Calculated properties

| Formula | Symmetry | Case | Functional | Remark | Result |
|---|---|---|---|---|---|
| orthorhombic NbMoCuAl5 | #25 | - | r2SCAN meta-GGA | - | phonon-limited resistivity at 300 K 34.8 μΩ cm |
| trigonal PbRuTeO6 | #149 | at p = 10 GPa | CAM-B3LYP | - | computed band gap 4.83 eV |
| monoclinic W2SeS2Te | #8 | - | HSE06 hybrid DFT | doubtful: it includes the strain energy of another functional's geometry | energy of mixing from W2S3Te and W2Se3Te in the Imm2 structure 7.762 meV/atom |
| Cu2SnSb | R3m | on the lattice of Au2SnSb | vdW-DF-cx | doubtful: a control may not isolate what it is meant to, or may not be quite as described | density of states within about 0.2 eV of the Fermi level 0.467 states/eV per atom; mean Fermi velocity 6.605 10⁵ m/s |
| Ag4Sn | I4/m | - | HSE06 hybrid DFT | - | density of states within about 0.4 eV of the Fermi level 0.229 states/eV per atom |
| Na4Br3F | Pm-3m | - | MS2 | doubtful: it includes the strain energy of another functional's geometry | energy of mixing from NaF and NaBr in the Fm-3m structure 128.9 meV/atom |
| orthorhombic TiMoPtAl3 | #38 | - | r2SCAN+SOC | - | energy of formation -0.62 eV/atom |
| hexagonal TiAgSn | #194 | - | DFT (PBEsol) | - | elastic Debye temperature 290.1 K |
| trigonal Mo4W5 | #164 | - | CHGNet 0.3.0 (machine-learned potential) | - | lowest optical phonon at the zone centre (negative if imaginary) 61.02 cm⁻¹ |
| trigonal InGaS2 | #156 | - | r2SCAN+D3(BJ) | without LO-TO splitting | top optical phonon 331 cm-1 |
| cubic Ti2CoIn | #216 | - | r2SCAN meta-GGA | doubtful | density of states within about 0.2 eV of the Fermi level 0.716 states/eV per atom; mean Fermi velocity 1.625 10⁵ m/s; spin polarisation near the Fermi level 93.43 %; largest spin moment on one atom 1.493 μB |
| orthorhombic Rb3KI4 | #65 | -3% isotropic strain within the (001) plane | MACE-MPA-0 (machine-learned potential) | - | energy relative to the unstrained cell 4.995 meV/atom; mean in-plane stress, positive in tension -0.564 GPa |
| trigonal Ga2AlAsSb2 | #156 | - | DFT (PBEsol) | - | density of states within about 0.2 eV of the Fermi level 0.038 states/eV per atom |
| cubic NiF3 | #221 | - | MS1 | - | density of states within about 0.2 eV of the Fermi level 0.135 states/eV per atom; spin polarisation near the Fermi level 100 %; largest spin moment on one atom 1.084 μB |
| cubic TiAuIn | #216 | +2% isotropic strain within the (001) plane | DFT (PBEsol) | - | volume 20.6 Å³/atom |
| SrZnO2 | R-3m | - | r2SCAN meta-GGA | - | mean electron mass 0.54 m_e |